amorphous InGaZnO4 (cooled at 270 K/ps), O atom (bonded to 2 In and 2 Zn; 2.86 Å from the defect) at an O vacancy holding two H (charge 0; as two H on metals; the missing O was bonded to 2 Ga and 1 Zn; nearest metals Zn at 1.8 Å, Ga at 2.0 Å, Ga at 2.2 Å, In at 3.6 Å and Zn at 3.7 Å); r2SCAN (remark: such values missed their lab check; a learned potential made the glass; includes a lasting rearrangement of the glass); ¹⁷O NMR quadrupolar coupling parameter C_Q -2.83 MHz; EFG asymmetry parameter η 0.77